Calculated properties

## FrInO2 (I-42d), (110) surface, 20.2 Å film
MS-PBEl results
remark: doubtful: it includes the strain energy of another functional's geometry
E$_{surf}$: 0.6 J/m2

## Al$_{3}$As$_{2}$Sb (Pm), neutral As vacancy (site 1 of 4), relative to the pure elements, supercell of 48 atoms
PET-OMat-S (machine-learned potential) results
formation energy: 3.4 eV

## AlGaNi$_{2}$Co$_{2}$Ti$_{2}$ (P$\bar{4}$m2), neutral Co-on-Ti antisite defect (site 2 of 2), relative to the pure elements, supercell of 32 atoms
vdW-DF2 results
remark: doubtful: it includes the strain energy of another functional's geometry
formation energy: 1.3 eV

## iron monoboride (Cmcm), Sc incorporated on the Fe sublattice, substituted fraction x = 1/12
HSE06 results
remark: doubtful: it includes the strain energy of another functional's geometry
energy of substitution: -0.4 eV

## Mg2Ga2S2Se3 (P-3m1), sheet, 1 layer
HISS results
E$_{vac}$ − E$_{VBM}$: 5.7 eV

## indium antimonide, Cd incorporated on the In sublattice, substituted fraction x = 1/16
LDA results
remark: doubtful: it includes the strain energy of another functional's geometry
energy of substitution: 0.5 eV

## MoMnP$_{2}$ (P6$_{3}$/mmc)
MACE-MPA-0 (machine-learned potential) results
VRH shear modulus G: 113.5 GPa
Young's modulus (Voigt–Reuss–Hill average): 278.3 GPa
elastic constant C$_{11}$: 262.3 GPa
elastic constant C$_{12}$: 92.74 GPa
elastic constant C$_{13}$: 122.3 GPa
elastic constant C$_{33}$: 344.9 GPa

## Mg$_{4}$As$_{3}$ (I$\bar{4}$3d), Ag incorporated on the Mg sublattice, substituted fraction x = 1/16
r²SCAN+rVV10 results
energy of substitution: 0.8 eV

## V$_{2}$ScB$_{6}$ (P6/mmm)
r²SCAN results
average volume per atom: 8 A^3/atom

## Zr2TiRuN4 (P21/m), (010) surface, 8.0 Å film
PBEsol results
E$_{surf}$: 2.7 J/m2

## γ-yttrium disilicate, B incorporated on the Si sublattice, substituted fraction x = 1/8
r²SCAN+D3(BJ) results
remark: doubtful: it includes the strain energy of another functional's geometry
energy of substitution: 4.5 eV

## MgPbSe2 (R3m)
PBEsol results
E$_{form}$: -0.8 eV/atom

## Ra$_{2}$TeF$_{2}$ (I4/mmm), (100)-oriented surface, 6.6 Å slab
r²SCAN results
work function: 2.8 eV

## Al2NP (Cm), (010) surface, 3.5 Å film
HSE06 results
average nearest-neighbor distance: 1.920 Å
vertical distance between the film's topmost and bottommost nuclei: 3.240 Å
smallest interatomic separation: 1.789 Å

## ZnCu$_{2}$PdY$_{4}$ (R$\bar{3}$m)
SevenNet-l3i5 (machine-learned potential) results
elastic constant C$_{44}$: 20.92 GPa
Poisson's ratio (Voigt–Reuss–Hill average): 0.364
longitudinal sound velocity v$_{l}$ (polycrystalline): 3.950 km s⁻¹
S-wave velocity of the polycrystalline material: 1.826 km s⁻¹
Debye temperature (elastic): 219.3 K

## Nb$_{3}$TiC$_{2}$P$_{2}$ (P3m1)
r²SCAN results
DOS within ~0.4 eV of E$_{F}$: 0.276 states/eV per atom

## ZnSr$_{2}$O$_{2}$I$_{2}$ (I4/mmm), two-dimensional (2D) nanosheet, 3 layers thick
EV93 results
m$_{e}$*: 0.38 m0

## CaNiRuGe2 (I-4m2), (100) surface, 8.0 Å film
r²SCAN results
average nearest-neighbor distance: 2.489 Å
vertical distance between the film's topmost and bottommost nuclei: 6.442 Å
smallest interatomic separation: 2.296 Å

## RhMo$_{2}$Ti$_{3}$ (P4/mmm)
MS2 results
DOS within ~0.4 eV of E$_{F}$: 1.019 states/eV per atom

## Nb3Ni5Sb5 (C2), Mn substituting for Nb (site 1 of 2), 1 in 6
r²SCAN results
unit cell dimension a: 13.05 Å
length of lattice vector b: 5.928 Å
c: 9.222 Å
mean dopant-site bond length (CN = 4): 2.504 Å
relative change in volume per atom: -0.311 %

## Mg2GeO4 (Pbam), (010) surface, 9.0 Å film
LDA results
E$_{vac}$ − E$_{VBM}$: 6.7 eV

## Y2Sc3InN6 (Pmmm)
rev-vdW-DF2 results
calculated largest energy gap near the Fermi level: 0.419 eV
calculated E$_{gap}$ (HOMO-LUMO): 0.419 eV

## Tl$_{2}$ScInSe$_{4}$ (P2/m)
TM results
calculated E$_{g}$: 0.0 eV

## MgCaSbI, two-dimensional (2D) nanosheet
r²SCAN results
E$_{vac}$ − E$_{VBM}$: 5.4 eV

## Zn$_{4}$Pt$_{5}$Sc (P4/mmm), (110)-oriented surface, 4.1 Å slab
PBEsol results
work function: 4.6 eV

## Fr$_{2}$AsCl$_{5}$ (I4mm), neutral Cl vacancy (site 2 of 2), 32-atom host supercell
r²SCAN results
total spin moment per cell: 1 μB
largest single-site spin moment (m$_{max}$): 0.355 μB

## IrMnTi$_{4}$ (P4/mmm)
PBEsol results
unit cell dimension a: 3.022 Å
c: 9.478 Å
density: 8.416 g cm⁻³
average nearest-neighbor distance: 2.605 Å
smallest interatomic separation: 2.556 Å

## AgNbSe3(100) surface (Cmcm, orthorhombic), 5.2 Å thick film
HSE06 results
calculated E$_{g}$: 0.0 eV

## PbSr$_{4}$S$_{5}$ (I4/mmm), (100)-oriented surface, 4.2 Å slab
r²SCAN+rVV10 results
E$_{vac}$ − E$_{CBM}$: 2.1 eV

## Mg2CdS2Se (Cmc21), (010) surface, 3.6 Å film
LDA results
calculated E$_{g}$: 2.8 eV

## InSn2Te4 (I-42d), (110) surface, 11.1 Å film
PBEsol results
remark: doubtful
work function: 4.6 eV

## HfBa$_{2}$OS$_{3}$ (Immm), (010)-oriented surface, 5.0 Å slab
HSE06 results
calculated E$_{g}$: 3.6 eV